Compound & Case & Functional & Remark & Result \\
\hline
H_i defect in amorphous In-Ga-Zn oxide, cation ratio In:Ga:Zn = 2:1:1 & simulation cell of 171 atoms, sample ID 4 & r2SCAN + transition-state theory & a learned potential made the glass; not checked against measurements & ratio of the proton's diffusivity to the deuteron's (at 100 °C) 2.0; ratio of the proton's diffusivity to the deuteron's (at 200 °C) 1.8; ratio of the proton's diffusivity to the deuteron's (at 300 °C) 1.7; ratio of the proton's diffusivity to the deuteron's (at 400 °C) 1.6 \\
GaN (space group P63mc) with 1.39% Sc occupancy of the Ga sites (6.1×10²⁰ Sc atoms per cm³) & neutral dopants in a periodic supercell, undoped r2SCAN lattice parameters, without SOC & LAK on r2SCAN geometries & the same calculation in HSE06 missed its lab check & calculated change in the band gap on doping (between the host-like band edges) 0.057 eV \\